First-principles data

ZnSiO$_{3}$ (C2/m), V$_\text{Si}^{0}$ defect, 30-atom supercell by DFT (LDA) => net spin magnetic moment per cell 3.999 μ_B, maximum atom-resolved spin moment 0.601 μ_B
tetragonal BaTiO3 (P4mm), neutral O vacancy (next to 2 Ti), 30-atom cell by rSCAN (remark: doubtful) => net spin magnetic moment per cell 1.966 μ_B
GaAlPAs (P3m1), S$_\text{As}$ defect, 1 in every 9 substituted by DFT (LDA) (remark: doubtful) => net spin magnetic moment per cell 0.001 μ_B, maximum atom-resolved spin moment 0.000 μ_B
Pb$_{2}$SnI$_{6}$ (P$\bar{3}$m1), Cu$_\text{i}^{0}$ defect, 36-atom supercell by DFT (LDA) (remark: doubtful) => net spin magnetic moment per cell 0.037 μ_B, maximum atom-resolved spin moment 0.016 μ_B
Cu2InGaO4 (P-3m1), Hg substituting for Ga, 1 in 4 by DFT-PBE (remark: doubtful) => net spin magnetic moment per cell 0.999 μ_B
Ba2SrPbO (P4/mmm), Zr substituting for Sr, under +3.6% of biaxial strain in the (001) plane, 25% Zr by DFT-PBE (remark: doubtful: the moment doesn't fit the electron count, so bands are partly filled on this k-mesh) => net spin magnetic moment per cell 0.667 μ_B, maximum atom-resolved spin moment 0.530 μ_B
Ga$_{4}$TeSe$_{2}$S (P3m1), Ge$_\text{Ga}$ defect (site 2 of 4), 1 in every 16 substituted by DFT (LDA) (remark: doubtful: the moment doesn't fit the electron count, so bands are partly filled on this k-mesh) => net spin magnetic moment per cell 0.557 μ_B, maximum atom-resolved spin moment 0.160 μ_B
Ge$_{5}$SiN$_{8}$ (I$\bar{4}$), N$_\text{i}^{0}$ defect, 28-atom supercell by DFT-PBE => net spin magnetic moment per cell 1 μ_B, maximum atom-resolved spin moment 0.387 μ_B
InGa$_{5}$N$_{6}$ (Cm), C$_\text{N}$ defect (site 1 of 6), 1 in every 18 substituted by DFT-PBE => net spin magnetic moment per cell 1 μ_B, maximum atom-resolved spin moment 0.252 μ_B
wurtzite AlN (P63mc), neutral N vacancy, 36-atom cell by DFT-PBE => net spin magnetic moment per cell 1 μ_B, maximum atom-resolved spin moment 0.022 μ_B
HfGe$_{3}$O$_{8}$ (Cmmm), N$_\text{O}$ defect (site 1 of 3), N doping level: 6.25% by DFT-PBE => net spin magnetic moment per cell 1 μ_B, maximum atom-resolved spin moment 0.330 μ_B
NaLiC$_{2}$ (Imm2), Ca$_\text{Li}$ defect, 1 in every 8 substituted by DFT-PBE (remark: doubtful) => net spin magnetic moment per cell 0.111 μ_B, maximum atom-resolved spin moment 0.006 μ_B
AlBN2 (P3m1), neutral N vacancy (next to 1 B), under -1% of biaxial strain in the (0001) plane, 36-atom cell by DFT-PBEsol => net spin magnetic moment per cell 0.999 μ_B, maximum atom-resolved spin moment 0.239 μ_B
GeSiO$_{4}$ (P$\bar{4}$2$_{1}$m), V$_\text{Si}^{0}$ defect, 24-atom supercell by DFT (LDA) (remark: doubtful: the moment doesn't fit the electron count, so bands are partly filled on this k-mesh) => net spin magnetic moment per cell 3.083 μ_B, maximum atom-resolved spin moment 0.344 μ_B
MgZn$_{3}$O$_{4}$ (P3m1), N$_\text{O}$ defect (site 1 of 4), 1 in every 16 substituted by DFT-r2SCAN (remark: doubtful) => net spin magnetic moment per cell 1 μ_B
Y$_{2}$Sc$_{2}$InN$_{5}$ (I4/mmm), C$_\text{N}$ defect (next to 1 In, 4 Sc and 1 Y), C doping level: 20% by DFT-PBE (remark: doubtful: the moment doesn't fit the electron count, so bands are partly filled on this k-mesh) => net spin magnetic moment per cell 0.737 μ_B, maximum atom-resolved spin moment 0.195 μ_B
MgCdSn$_{2}$O$_{6}$ (Cm), V$_\text{Sn}^{0}$ defect (site 2 of 2), 30-atom supercell by DFT-PBE => net spin magnetic moment per cell 4 μ_B, maximum atom-resolved spin moment 0.718 μ_B
MnZn2Te3 (Cm), I substituting for Te (next to 2 Mn and 2 Zn), 1 in 18 by DFT-r2SCAN (remark: doubtful) => net spin magnetic moment per cell 0.054 μ_B, maximum atom-resolved spin moment 4.309 μ_B
InGa$_{3}$Se$_{3}$S (P3m1), Se$_\text{In}^{0}$ defect, 32-atom supercell by PBE+D3(BJ) => net spin magnetic moment per cell 0.995 μ_B, maximum atom-resolved spin moment 0.282 μ_B
InGa$_{3}$Al$_{2}$N$_{6}$ (Cm), C$_\text{N}$ defect (next to 3 Al and 1 Ga), 1 in every 18 substituted by r2SCAN+D4 => net spin magnetic moment per cell 1 μ_B, maximum atom-resolved spin moment 0.348 μ_B
ZrMo$_{2}$O$_{8}$, Nb$_\text{Mo}$ defect in a sheet, Nb doping level: 16.7% by DFT-PBE => net spin magnetic moment per cell 1 μ_B
SiO$_{2}$ (P1), Ga$_\text{Si}$ defect (site 2 of 4), 1 in every 8 substituted by DFT-PBEsol => net spin magnetic moment per cell 1 μ_B, maximum atom-resolved spin moment 0.180 μ_B
diopside (CaMgSi$_{2}$O$_{6}$) (C2/c), Cu$_\text{Mg}$ defect, 1 in every 4 substituted by PBE+D3 => net spin magnetic moment per cell 1 μ_B, maximum atom-resolved spin moment 0.786 μ_B
La2Ti2O7 (Cmc21), neutral La vacancy (7-fold site), 44-atom cell by DFT-PBE => net spin magnetic moment per cell 1 μ_B, maximum atom-resolved spin moment 0.516 μ_B